Calculated properties

amorphous InGaZnO4 cooled from the melt at 3 K/ps, Zn atom (bonded to 5 O; 2.37 Å from the defect) at interstitial H (charge +1; as a hydroxyl; nearest metals Zn at 2.4 Å, Zn at 2.4 Å, In at 2.5 Å, Ga at 2.6 Å and Ga at 2.9 Å) by HSE06 on r2SCAN geometries (remark: such values missed their lab check; a learned potential made the glass; includes a lasting rearrangement of the glass) => electric quadrupole interaction constant C_Q(⁶⁷Zn) -19.4 MHz